{"formula": "palladium monogermanide (PdGe)", "sg": "P2_13", "xc": "r2SCAN", "lowest optical phonon at the zone centre (negative if imaginary) [cm⁻¹]": 62.23}
{"formula": "Mg4ZnSe5", "sg": "R3m", "case": "at 6 GPa", "xc": "r2SCAN", "change in volume [%]": -9.054}
{"formula": "Ba2CaRuO6", "sg": "I4/m", "xc": "PBEsol", "remark": "not the ground state", "volume [Å³/atom]": 14.2}
{"formula": "BaSnTe2", "sg": "R-3m", "xc": "HSEsol", "computed band gap [eV]": 1.71}
{"formula": "CaReBr5Cl", "sg": "P1", "xc": "r2SCAN+rVV10", "remark": "not the ground state", "volume [Å³/atom]": 30.3}
{"formula": "BiSb3STe5", "sg": "Pm", "case": "uniaxial strain ε = +2.4% along [001]", "xc": "rev-vdW-DF2", "volume [Å³/atom]": 33.4}
{"formula": "NbNi2", "sg": "Cmcm", "case": "-0.8% isotropic strain within the (001) plane", "xc": "r2SCAN", "remark": "without LO-TO splitting", "highest zone-center phonon frequency [cm-1]": 252}
{"formula": "CuGaCl4", "sg": "I-4", "case": "-2% isotropic strain within the (001) plane", "xc": "PBEsol", "static dielectric constant": 5.1}
{"formula": "Fe3Rh", "sg": "Pm-3m", "xc": "PET-OMat-S (machine-learned potential)", "remark": "not the ground state", "lowest optical phonon at the zone centre (negative if imaginary) [cm⁻¹]": 149.6}
{"formula": "HfTiTaSn", "sg": "P4mm", "xc": "LDA", "density of states within about 0.2 eV of the Fermi level [states/eV per atom]": 0.698, "mean Fermi velocity [10⁵ m/s]": 3.608}
{"formula": "B2CSe", "sg": "I-42d", "xc": "PET-OMat-S (machine-learned potential)", "bulk modulus [GPa]": 201}
{"formula": "La2CdCuSi2", "sg": "P-6m2", "xc": "r2SCAN+D4", "volume [Å³/atom]": 23.1}
{"formula": "LiGaSSe", "sg": "I2_12_12_1", "case": "-2% isotropic strain within the (010) plane", "xc": "HSE06", "volume [Å³/atom]": 21.2}
{"formula": "TiNbSn2As2", "sg": "P4mm", "xc": "LDA", "volume [Å³/atom]": 18.9}
{"formula": "ordered Zn0.5Cd0.5Se", "sg": "Cmmm", "xc": "r2SCAN", "volume [Å³/atom]": 27.0}
{"formula": "Ba3In2Zn", "sg": "P4/mmm", "xc": "PBEsol", "formation energy [eV/atom]": -0.32}
{"formula": "Ti4NbWAl6", "sg": "C2/m", "xc": "PET-OMat-S (machine-learned potential)", "formation energy [eV/atom]": -0.34}
{"formula": "YGaTe2", "sg": "Amm2", "xc": "PBEsol", "remark": "doubtful: the gap is so narrow that the bands may be inverted", "mean electron effective mass [m_e]": 0.10}
{"formula": "MgPb2SnTe4", "sg": "P2/m", "xc": "HSE06", "computed band gap [eV]": 0.41}
{"formula": "B2 PdAl", "case": "strained +2.25% in shear between [110] and [001]", "xc": "HSEsol", "remark": "without LO-TO splitting", "highest zone-center phonon frequency [cm-1]": 253}
{"formula": "Ta2SiGe", "sg": "P2/m", "xc": "PET-OMAD-S (machine-learned potential)", "lowest optical phonon at the zone centre (negative if imaginary) [cm⁻¹]": -81.84}
{"formula": "fluorite-type silica", "sg": "Fm-3m", "experiment": "SiO2 (α): density 2.6 g/cm³", "xc": "PBEsol", "density [g/cm³]": 4.245, "mean distance to the nearest neighbour [Å]": 1.969, "lattice constant a [Å]": 4.547, "shortest distance from Si to another atom [Å]": 1.969}
{"formula": "half-Heusler HfPtGe", "sg": "F-43m", "case": "+1.6% biaxial strain in the (111) plane", "xc": "PBEsol on HSE06 bands+SOC", "electron mobility at 300 K (mean over directions) [cm²/(V s)]": 60.45, "electron mobility at 300 K (in the strained plane, on average) [cm²/(V s)]": 64.78, "electron mobility at 300 K (normal to the strained plane) [cm²/(V s)]": 51.77, "hole mobility at 300 K (mean over directions) [cm²/(V s)]": 349.7, "hole mobility at 300 K (in the strained plane, on average) [cm²/(V s)]": 220.6, "hole mobility at 300 K (normal to the strained plane) [cm²/(V s)]": 608.0}
{"formula": "Ru2CuNi", "sg": "Pmm2", "xc": "LDA", "density of states within about 0.2 eV of the Fermi level [states/eV per atom]": 0.919, "mean Fermi velocity [10⁵ m/s]": 3.493}
{"formula": "AgAlSiTe4", "sg": "I-4", "xc": "r2SCAN+D4", "formation energy [eV/atom]": -0.28}
{"formula": "TiTa3Nb2C6", "sg": "P3m1", "xc": "r2SCAN", "density of states within about 0.4 eV of the Fermi level [states/eV per atom]": 0.313}
{"formula": "AgTlO2", "sg": "C2/m", "xc": "mBEEF", "density of states within about 0.4 eV of the Fermi level [states/eV per atom]": 0.248}
{"formula": "BaCaBiTaO6", "sg": "R3", "xc": "r2SCAN+D3(BJ)", "lowest optical phonon at the zone centre (negative if imaginary) [cm⁻¹]": 93.12, "mean electronic relative permittivity": 4.900, "long-wavelength refractive index (mean over directions)": 2.214, "birefringence (extraordinary less ordinary index)": -0.063}
{"formula": "YRu", "sg": "P6_3/mmc", "xc": "PBEsol", "volume [Å³/atom]": 22.3}
{"formula": "In2Bi2Se5", "sg": "P-3m1", "xc": "LDA", "remark": "without LO-TO splitting", "highest zone-center phonon frequency [cm-1]": 169}
{"formula": "PbTi2O5", "sg": "Pmmn", "xc": "BEEF-vdW", "volume [Å³/atom]": 14.7}
{"formula": "Cu2Ga4As2Se3S", "sg": "C2", "xc": "PET-MAD-S 1.6 (machine-learned potential)", "bulk modulus [GPa]": 65}